otherwise H-saturated Si(110) surface, band of the antisymmetric deformation of SiH3 bonded to Si (2 modes per cell) at the reacting site before the step Si2H5* → SiH* + SiH4(g) (at two bonded surface atoms (Si-Si2H5 and Si-H)), 1.3 nm² cell by DFT-PBEsol => intensity-weighted ⟨ν̃_harm⟩ 890 cm-1
OH-terminated α-Al2O3(0001) with 15.3 bridging OH nm⁻², band of the C-C stretch of CH bonded to two C and Hf (mixed with the bend of CH bonded to two C and Hf; the 2nd highest in wavenumber of 4 such; 2 modes per cell) at the reacting site after the step O-H* + Hf(MeCp)2Me(OMe) → O-Hf(MeCp)2(OMe)* + CH4, 1.4 nm² cell by rev-vdW-DF2 (remark: such values missed their lab check in r2SCAN+rVV10; the product may have lower forms) => intensity-weighted ⟨ν̃_harm⟩ 1374 cm-1